{"formula": "NpCr2Si2C", "sg": "P4/mmm", "xc": "r2SCAN meta-GGA", "average imaginary part of the interband relative permittivity (800–2500 nm)": 27}
{"formula": "La5Ir2Ge5", "sg": "C2/m", "xc": "r2SCAN meta-GGA", "average imaginary part of the interband relative permittivity (800–2500 nm)": 36}
{"formula": "NiSnAs", "sg": "Pmn21", "xc": "r2SCAN meta-GGA", "average imaginary part of the interband relative permittivity (800–2500 nm)": 27}
{"formula": "hcp Sc", "xc": "r2SCAN meta-GGA", "average imaginary part of the interband relative permittivity (800–2500 nm)": 24}
{"formula": "VPd5Pt6", "sg": "Cmmm", "xc": "r2SCAN meta-GGA", "average imaginary part of the interband relative permittivity (800–2500 nm)": 87}
{"formula": "PdSbS", "sg": "Pca21", "xc": "r2SCAN meta-GGA", "average imaginary part of the interband relative permittivity (800–2500 nm)": 21}
{"formula": "Ba2MgIn2Bi4", "sg": "C2/m", "xc": "r2SCAN+rVV10", "average imaginary part of the interband relative permittivity (800–2500 nm)": 12}
{"formula": "TmNiIn", "sg": "P-62m", "xc": "r2SCAN meta-GGA", "average imaginary part of the interband relative permittivity (800–2500 nm)": 28}
{"formula": "YbZnGaAl2", "sg": "I4mm", "xc": "r2SCAN meta-GGA", "average imaginary part of the interband relative permittivity (800–2500 nm)": 41}
{"formula": "MgRh3Ga2", "sg": "P4/mmm", "xc": "r2SCAN meta-GGA", "average imaginary part of the interband relative permittivity (800–2500 nm)": 21}
{"formula": "Cr3NiSb4", "sg": "P-3m1", "xc": "r2SCAN meta-GGA", "average imaginary part of the interband relative permittivity (800–2500 nm)": 30}
{"formula": "PaHSeBr", "sg": "R3m", "xc": "r2SCAN+rVV10", "average imaginary part of the interband relative permittivity (800–2500 nm)": 2.3}
{"formula": "Sm2Zn6Ge3", "sg": "P-62m", "xc": "r2SCAN meta-GGA", "average imaginary part of the interband relative permittivity (800–2500 nm)": 19}
{"formula": "W2AlSi", "sg": "P4mm", "xc": "r2SCAN meta-GGA", "average imaginary part of the interband relative permittivity (800–2500 nm)": 13}
{"formula": "Ba3Ni7Al2", "sg": "R-3m", "xc": "r2SCAN meta-GGA", "average imaginary part of the interband relative permittivity (800–2500 nm)": 36}
{"formula": "Zr2RhGe2", "sg": "C2/m", "xc": "r2SCAN meta-GGA", "average imaginary part of the interband relative permittivity (800–2500 nm)": 27}
{"formula": "TaW5", "sg": "Cmmm", "xc": "r2SCAN meta-GGA", "average imaginary part of the interband relative permittivity (800–2500 nm)": 32}
{"formula": "Pd4Ag3Bi2", "sg": "P-3m1", "xc": "r2SCAN meta-GGA", "average imaginary part of the interband relative permittivity (800–2500 nm)": 30}
{"formula": "V2WB6", "sg": "P6/mmm", "xc": "r2SCAN meta-GGA", "average imaginary part of the interband relative permittivity (800–2500 nm)": 48}
{"formula": "YNb2Pd9", "sg": "I4/mmm", "xc": "r2SCAN meta-GGA", "average imaginary part of the interband relative permittivity (800–2500 nm)": 25}
{"formula": "LaYBiAs", "sg": "R3m", "xc": "r2SCAN+rVV10", "average imaginary part of the interband relative permittivity (800–2500 nm)": 10}
{"formula": "CrAu8", "sg": "I4/mmm", "xc": "r2SCAN meta-GGA", "average imaginary part of the interband relative permittivity (800–2500 nm)": 46}
{"formula": "La3Au2Si3", "sg": "Cmcm", "xc": "r2SCAN meta-GGA", "average imaginary part of the interband relative permittivity (800–2500 nm)": 25}
{"formula": "MoIrZn2", "sg": "P4mm", "xc": "r2SCAN meta-GGA", "average imaginary part of the interband relative permittivity (800–2500 nm)": 14}
{"formula": "Cr2CoB2", "sg": "Cmmm", "xc": "r2SCAN meta-GGA", "average imaginary part of the interband relative permittivity (800–2500 nm)": 33}
{"formula": "V2RhIr9", "sg": "P4/mmm", "xc": "r2SCAN meta-GGA", "average imaginary part of the interband relative permittivity (800–2500 nm)": 83}
{"formula": "YTa6Sn6", "sg": "P6/mmm", "xc": "r2SCAN meta-GGA", "average imaginary part of the interband relative permittivity (800–2500 nm)": 41}
{"formula": "Y2Pt4Ga5", "sg": "Fmmm", "xc": "r2SCAN meta-GGA", "average imaginary part of the interband relative permittivity (800–2500 nm)": 43}
{"formula": "MgTi4AlN2", "sg": "P-6m2", "xc": "r2SCAN meta-GGA", "average imaginary part of the interband relative permittivity (800–2500 nm)": 37}
{"formula": "ScZrSnC", "sg": "P63mc", "xc": "r2SCAN meta-GGA", "average imaginary part of the interband relative permittivity (800–2500 nm)": 32}
{"formula": "Mg2AgGa", "sg": "P4/mmm", "xc": "r2SCAN meta-GGA", "average imaginary part of the interband relative permittivity (800–2500 nm)": 47}
{"formula": "Mg5MoRh6", "sg": "Immm", "xc": "r2SCAN meta-GGA", "average imaginary part of the interband relative permittivity (800–2500 nm)": 37}